Simulation summary

r²SCAN on HSE06 geometries gives Os replacing Al (Os_Al) in wurtzite AlN (charge +2, spin 1/2, about Cs symmetry, nucleus: Al with 4 N at 1.85 to 1.98 Å, 2.99 Å from the atom with the most spin, mean of 2 alike) (remark: the isotropic part lacks core polarization) an isotropic ²⁷Al hyperfine coupling a of 22.7 MHz and an axial ²⁷Al hyperfine coupling b (A∥ = a + 2b) of 2.56 MHz.
HSE06 predicts that Ga on Al's site next to Si on Al's site in α-Al2O3 (R-3c) (charge 0, spin 1/2, about C3 symmetry, nucleus: Al with 6 O at 1.83 to 2.00 Å, 3.77 Å from the atom with the most spin, mean of 3 alike) (remark: this charge is never the stable one; the isotropic part lacks core polarization) has an isotropic ²⁷Al hyperfine coupling a of 6.73 MHz and an axial ²⁷Al hyperfine coupling b (A∥ = a + 2b) of 0.35 MHz.